crystal	case	theory	remark	result
amorphous SiO2 surface carrying 4.1 × 10¹⁴ OH/cm²	band of the O-H stretch of hydrogen-bonded OH bonded to Si (the higher in wavenumber of 2 such; one mode per cell) at the reacting site before the step (O)2Hf(NEtMe)2* + H2O → (O)2Hf(NEtMe)(OH)* + HNEtMe (earlier: Hf(NEtMe)4 binds at O-H and loses NEtMe as HNEtMe, then the grafted group loses NEtMe as HNEtMe to another O-H), cell area 1.5 nm²	rev-vdW-DF2	such values missed their lab check in r2SCAN+rVV10; one small patch, and a learned potential made the glass	harmonic wavenumber 3422 cm-1
H-terminated Ge(111) (one H per surface Ge atom)	band of the torsion of CH3 bonded to N (mixed with the skeletal bend at Hf bonded to Ge and three N; Hf-N stretch of N bonded to two C and Hf; 5 modes per cell) at the reacting site after the step Ge-H* + Hf(NMe2)4 → Ge-Hf(NMe2)3* + HNMe2, cell area 1.2 nm²	rev-vdW-DF2	the product may have lower forms	harmonic wavenumber (intensity-weighted mean) 324 cm-1